According to DSH, AlInN₄Sc₂ (No. 6) (under uniaxial strain of -1% in the [010] direction) has a calculated band-gap energy of 3.40 eV. According to r2SCAN+D3(BJ), As₂ClFO₆Ti (No. 143) has a calculated band-gap energy of 3.63 eV. At the HSE06 hybrid DFT level, C₂K₂MgO₆ (No. 166) shows a calculated band-gap energy of 6.18 eV. According to HSE06 hybrid DFT, CoGe₂Ir (No. 26) (remark: doubtful) has a calculated band-gap energy of 0.46 eV. At the r2SCAN meta-GGA level, GeLa₂Ni₃ (No. 187) (under biaxial strain of +1% in the (0001) plane, other dimensions fixed) shows a calculated band-gap energy of 0.00 eV. At the HSE06 hybrid DFT level, Au₂Zn (No. 12) shows a calculated band-gap energy of 0.00 eV. At the HSE06 hybrid DFT level, Al₂SeSn (No. 122) shows a calculated band-gap energy of 1.58 eV. At the r2SCAN+rVV10 level, Au₂Nb₃Ti₃ (No. 155) shows a calculated band-gap energy of 0.00 eV.